{"formula": "TaAs", "sg": "I41md", "case": "-3% biaxial strain in the (110) plane", "xc": "PET-OMat-S (machine-learned potential)", "strain energy E_s [meV per atom]": 44.29, "mean in-plane normal stress in the tension-positive convention [GPa]": -14.25}
{"formula": "tetragonal MgVPCl", "sg": "P4/mmm, #123", "case": "-2.25% biaxial strain in the (001) plane, other dimensions held", "xc": "SevenNet-l3i5 (machine-learned potential)", "remark": "doubtful: it relaxed to a cell whose proportions differ from the given one's by over 8%", "strain energy E_s [meV per atom]": 8.999, "mean in-plane normal stress in the tension-positive convention [GPa]": -3.439}
{"formula": "Na2O", "sg": "Pnma", "case": "+1% uniaxial strain along [100]", "xc": "GGA-PBE", "strain energy E_s [meV per atom]": 0.304, "applied uniaxial stress (σ > 0 for tension) [GPa]": 0.765}
{"formula": "orthorhombic In3Ga2P3As2", "sg": "Imm2, #44", "case": "+0.75% biaxial strain in the (010) plane", "xc": "DFT-LDA", "strain energy E_s [meV per atom]": 1.192, "mean in-plane normal stress in the tension-positive convention [GPa]": 1.073}
{"formula": "monoclinic caustic soda", "case": "+2% biaxial strain in the (001) plane, other dimensions held", "xc": "r²SCAN", "strain energy E_s [meV per atom]": 2.833, "mean in-plane normal stress in the tension-positive convention [GPa]": 2.062}
{"formula": "hexagonal CuAl", "sg": "P-6m2, #187", "case": "-2.25% uniaxial strain along [0001]", "xc": "EAM (force field)", "strain energy E_s [meV per atom]": 3.846, "applied uniaxial stress (σ > 0 for tension) [GPa]": -4.170}
{"formula": "tetragonal AgCuAl2", "sg": "P4mm, #99", "case": "-1.5% uniaxial strain along [100]", "xc": "GGA-PBEsol", "remark": "doubtful", "strain energy E_s [meV per atom]": 1.195}
{"formula": "NaCl-type tin(II) selenide", "case": "+0.75% uniaxial strain along [001]", "xc": "DFT-LDA", "strain energy E_s [meV per atom]": 0.720, "applied uniaxial stress (σ > 0 for tension) [GPa]": 1.151}